RPBE//rev-vdW-DF2 predicts that the surface reaction H₂O₂(ads) → 2 OH(ads) on Rh(111) with 1.9 preadsorbed Cp ligands per nm² (surface cell area 1.57 nm²) (remark: not checked against measurements) has a reaction energy with each species adsorbed separately of -2.43 eV. rev-vdW-DF2 predicts that atomic Cl adsorbed on Si-terminated PtSi(011) (axes b < a < c) precovered with 5.1 Cl per nm² (1.58 nm² cell) (remark: the surface itself rearranges; the layer rearranges into a higher form than its reference, and a lower one may exist) has a shortest Cl-Si distance (adsorbate Cl, surface Si) of 2.06 angstrom. binary-encounter-Bethe (BEB) theory on G0W0 levels//ωB97X-D3(BJ) predicts that gaseous BFI (name: fluoroiodoboron) (remark: this method missed its lab check) has a maximum total ionisation cross section by electron impact of 8.07 Å². r2SCAN gives an O atom (bonded to 3 In; 3.17 Å from the defect) at an O vacancy holding one H (charge +1; as H on metal; the missing O was bonded to 3 In and 1 Ga; nearest metals In at 2.1 Å, In at 2.3 Å, In at 2.3 Å, Ga at 2.4 Å and Ga at 3.7 Å) in amorphous 3:2:1 indium-gallium-zinc oxide (remark: such values missed their lab check; a learned potential made the glass) a ¹⁷O QCC (C_Q) of 4.58 MHz and an EFG asymmetry parameter η of 0.52. PBEsol on r2SCAN geometries predicts that one impact of a neutral 15 eV Ar atom on bare (100) face of Si₀.₅Ge₀.₅ reconstructed into a p(2×2) pattern of tilted dimers (normal incidence, impact line 0.80 Å from a top Ge atom and 1.81 Å from another Ge atom 1.5 Å below the top, slab at 0 K) (remark: not checked against measurements; one trajectory, not a mean) has a lasting change in total energy on going from the undisturbed target and free incident particle to the relaxed target plus any departed particles at rest of 0.28 eV. r2SCAN on HSE06 geometries gives the Hf–Li complex (Hf_In–Li_Zn) in monoclinic InGaZnO₄ [P2/m] (Ga and Zn ordered in rows, charge +1, spin 1/2, on the In site with 6 O at a mean 2.19 Å, about C1 symmetry, nucleus: In with 6 O at 2.16 to 2.23 Å, 4.63 Å from the atom with the most spin) a NQCC of ¹¹⁵In of 188 MHz and a Voronoi spin population of the atom of 0.000 electrons. rev-vdW-DF2 predicts that the reaction Mo(CH2CHCH2)Cp(CO)2* → Mo(CH2CHCH2)(CO)2* + (Cp)* on Mo(321) (remark: this method missed its lab check; an adsorbate's ring lies on the surface, and has nearly left its metal) has an intrinsic activation energy of the surface step, from the adsorbed reactant of 0.53 eV. RPBE//rev-vdW-DF2 gives the reaction Ir(acac)(CO)2* → Ir(acac)(CO)* + CO* on Ir(111) precovered with 2.5 acac per nm² (1.61 nm² cell, acac: acetylacetonate) (remark: the reactant is unbound in this method, so this means little; the top lies below the separated reactants or products) an intrinsic activation energy of the surface step, from the adsorbed reactant of -0.02 eV. PBEsol on HSE06 geometries predicts that the Zn–Zn complex (Zn_Al–Zn_Al) in alpha-Al₂O₃ [R-3c] (charge +1, spin 3/2, about C1 symmetry, nucleus: O with 3 Al at 1.88 to 2.01 Å and 1 Zn at 2.08 Å, 2.78 Å from the atom with the most spin) (remark: the ground state is unsure) has an a_iso(¹⁷O) of -7.23 MHz, an electron–nuclear dipolar coupling constant T for ¹⁷O (A∥ = A_iso + 2T) of -13.3 MHz, a ¹⁷O quadrupolar coupling constant CQ of -4.02 MHz and a Voronoi spin population of the atom of 0.251 electrons. HSE06-D3(BJ)//r2SCAN+rVV10 predicts that the reaction Ca(HCOO)* + HCOOH(g) → Ca(HCOO)2* + H* (on O) at a top Ca atom (originally bonded to 5 O) on pristine CaO(100) surface (1.37 nm² surface cell) (remark: not checked against measurements; a state may be metastable) has a reaction energy of ligand uptake of -1.97 eV. B3LYP-D4/C-PCM with no outer waters predicts that the [La(NH₂OH)(OH)(H₂O)₆]2+ cation in aqueous media (square antiprismatic, singlet, ligand bound by 1 amine N, protonated at O on N; ligand, in any protonation state: hydroxylamine) has a highest harmonic frequency of 3839 1/cm. r2SCAN+rVV10 gives HfO₂ (polar orthorhombic Pca2₁) doped with La on 12.5% of the cation sublattice and charge-balanced by vacancies on 3.12% of O sites (εxx = εyy = -2% referred to the polar phase's (001) plane, this phase's own lowest-energy orientation, one SQS realization, Hf₂₈La₄O₆₂) a V/N_cation of 34.23 Å³ and a mean of the two in-plane normal stresses (positive in tension) of -2.8 GPa. r2SCAN gives an O atom (bonded to 3 In; 3.31 Å from the defect) at interstitial H (charge -1; as a hydroxyl; nearest metals Zn at 2.4 Å, In at 2.5 Å, Zn at 2.6 Å, In at 2.8 Å and In at 3.1 Å) in amorphous In-Zn-O with In:Zn = 2:1 (remark: such values missed their lab check; a learned potential made the glass; metals trap two of the electrons, and in HSE06 such forms are almost never as stable as charge +1; includes a lasting rearrangement of the glass) a ¹⁷O QCC (C_Q) of 4.32 MHz and an EFG asymmetry parameter η of 0.33. HSE06 (relaxed in HSE06) gives interstitial H in a non-crystalline In-Ga-Zn mixed oxide (In:Ga:Zn = 1:1:4 by moles of metal) (Δμ = 0 relative to ½H₂, EF = CBM, sample 3 with 156 atoms) (remark: a learned potential made the glass; not checked against measurements) a formation energy of the charge -1 defect at its most stable site as an OH group with two electrons trapped alongside of 0.41 eV. HSE06 ΔSCF on r2SCAN+rVV10 geometries predicts that a surface F atom (bonded to Al; 0.1 Å below the adsorbate-free surface's top heavy atom; F-Al 1.66 Å; one of 3 alike) beside intact adsorbed SiMe3Cl on AlN(0001), with three F for every four top Al atoms (coverage 1.00 per nm²) (remark: its lab check passed, but had no case like this; the slab has an unscreened polarization field; the slab's own field lowers the top's lines by roughly 0.55 eV against the substrate's; at best metastable, as a reacted form is lower; a bond of the surface opens) has a F 1s binding energy (referenced to the vacuum level of the adsorbate-free surface, calibrated to one measured line) of 690.11 eV. PBEsol ΔSCF on r2SCAN+rVV10 geometries gives a Si atom (in Cl2HSi; bonded to H and 2 Cl, and to O of the surface) of reacted SiHCl3 (split into Cl2HSi (on Cu and O) and Cl (on Cu)) on pristine Cu₂O(111) (adsorbed at a surface density of 0.81 × 10¹⁴ per cm²) (remark: its lab check passed, but had no case like this; another termination may be more stable; the surface is metastable, as it has a lower form; includes a rearrangement of the slab; other products may be lower; less sure, as electrons probably drifted into a level that the hole pulls down) a Si 2p3/2 binding energy (referenced to the vacuum level of the adsorbate-free surface, calibrated to one measured line) of 107.88 eV.